r2SCAN+rVV10 gives K₄AsH (C2/c, #15) a mh* along b of 2.0 m0, a hole mass 6° off the ab-plane normal of 4.4 m0 and an effective hole mass along a direction 6° from the a axis of 8.4 m0.
r2SCAN+U predicts that SrNiTeO6 (P312) has a basal-plane hole effective mass of 8.1 m0 and a hole effective mass along c of 4.7 m0.
r2SCAN+rVV10 predicts that LuFrSe₂ (R-3m, #166) has a basal-plane hole effective mass of 0.52 m0 and a hole effective mass along c of 4.9 m0.
r2SCAN+U predicts that NaCeTi2O6 (R32) has a basal-plane hole effective mass of 19 m0 and a hole effective mass along c of 20 m0.
r2SCAN+rVV10 predicts that Y₇C₂NI₁₂ (P-1, #2) has a m*h,a of 4.4 m0, a mh* (29° from b) of 18 m0 and a hole mass 17° off the ab-plane normal of 21 m0.
r2SCAN+rVV10 predicts that CuKTe (P6₃/mmc, #194) has a basal-plane hole effective mass of 0.27 m0 and a hole effective mass along c of 5.1 m0.
r2SCAN+rVV10 predicts that Nb3TeI3Cl4 (P3m1) has a basal-plane hole effective mass of 12 m0 and a hole effective mass along c of 10 m0.
r2SCAN+rVV10 gives ErSm₂Tl₃Se₆ (C2/m, #12) a hole effective mass mh* normal to the (001) plane of 0.17 m0, a m*h,a of 0.42 m0 and a mh* along b of 0.42 m0.
r2SCAN+U gives RaMn₂O₉P₂ (C2, #5) a m*h,a of 10 m0 and a mh* along b of 27 m0.
r2SCAN+rVV10 gives C₁₂H₁₈O₇ (P-1, #2) a mh* (6° from b) of 8.8 m0, an effective hole mass along a direction 18° from the a axis of 17 m0 and a hole mass 19° off the ab-plane normal of 29 m0.
r2SCAN+U gives Ni₃Li₂O₆ (P-1, #2) an effective hole mass along a direction 18° from the a axis of 1.4 m0, a hole effective mass mh* at 22° from the b* axis of 3.1 m0 and a m*h (15° off [10−1]) of 5.6 m0.
r2SCAN+rVV10 predicts that MgHg2CdS4 (I-42m) has a basal-plane hole effective mass of 0.83 m0 and a hole effective mass along c of 1.0 m0.
r2SCAN+rVV10 predicts that HfAg₂Tl₂Te₄ (C2/m, #12) has a mh* along b of 0.25 m0, a m*h,a of 1.2 m0 and a hole effective mass mh* normal to the (001) plane of 4.6 m0.
r2SCAN+rVV10 predicts that KLaPo2 (R-3m) has a basal-plane hole effective mass of 0.51 m0 and a hole effective mass along c of 2.0 m0.
r2SCAN gives GaMnSm₃S₇ (P6₃, #173) a basal-plane hole effective mass of 2.4 m0 and a hole effective mass along c of 2.1 m0.
r2SCAN+rVV10 predicts that GeBr₃Cl (Pmn2₁, #31) has a hole effective mass along c of 1.7 m0, a m*h,a of 3.0 m0 and a mh* along b of 7.4 m0.
r2SCAN predicts that ZnTm₂BaO₅ (Pnma, #62) has a mh* along b of 0.58 m0, a m*h,a of 1.0 m0 and a hole effective mass along c of 12 m0.
r2SCAN+rVV10 predicts that C₈H₁₈Cl₄N₂O₄Pt (P2₁/c, #14) has an effective hole mass along a direction 5° from the a axis of 4.7 m0, a mh* along b of 30 m0 and a hole mass 5° off the ab-plane normal of 40 m0.
r2SCAN+U+rVV10 predicts that BiCrI6 (C2) has a mh at 3° to the (100) plane normal of 1.1 m0, a hole effective mass at 3 degrees from the crystallographic c direction of 2.0 m0 and a mh* along b of 2.2 m0.
r2SCAN predicts that RbF₄ (P1, #1) has a m*h (8° off [1−10]) of 8.6 m0 and a m*h (24° off [110]) of 43 m0.
r2SCAN predicts that ordered Cs₁.₅Na₀.₅ZnF₄ (P-3m1, #164) has a basal-plane hole effective mass of 18 m0 and a hole effective mass along c of 15 m0.
r2SCAN gives LaAlNpO6 (P-31c) a hole effective mass along c of 27 m0.
r2SCAN+U predicts that TiCrLaO₆ (P-31c, #163) has a basal-plane hole effective mass of 3.4 m0 and a hole effective mass along c of 5.9 m0.
r2SCAN gives Y3BiO7 (P-1) a mh* normal to the ac plane of 2.1 m0, an effective hole mass along a direction 6° from the a axis of 4.2 m0 and a hole effective mass at 6 degrees from the crystallographic c direction of 10 m0.
r2SCAN+U gives NiNa₆O₄ (Cc, #9) a mh at 14° to the (100) plane normal of 3.6 m0, a mh* along b of 15 m0 and a hole effective mass at 14 degrees from the crystallographic c direction of 32 m0.
r2SCAN+rVV10 predicts that KIO₂Cl₂ (Cmcm, #63) has a mh* along b of 2.3 m0, a m*h,a of 4.7 m0 and a hole effective mass along c of 31 m0.
r2SCAN+U gives AmVSi2O7 (C2) a m*h (24° off [101]) of 6.8 m0, a mh* along b of 9.9 m0 and a m*h (3° off [10−1]) of 12 m0.
r2SCAN+rVV10 predicts that K3U2VTe6 (C2/m) has a mh* along b of 0.84 m0, a mh at 10° to the (100) plane normal of 3.5 m0 and a hole effective mass at 10 degrees from the crystallographic c direction of 10 m0.
r2SCAN gives BaHI3O9 (P21/c) a hole effective mass along a* of 3.5 m0, a mh* along b of 4.2 m0 and a hole effective mass along c of 12 m0.
r2SCAN+U+rVV10 predicts that Co₂AgCs₃Cl₈ (P-3m1, #164) has a basal-plane hole effective mass of 2.4 m0.
r2SCAN predicts that Ce2Fe2O5S2 (I4/mmm) has a basal-plane hole effective mass of 0.62 m0 and a hole effective mass along c of 41 m0.
r2SCAN gives NaNdMo2O8 (I-4) a basal-plane hole effective mass of 2.5 m0 and a hole effective mass along c of 16 m0.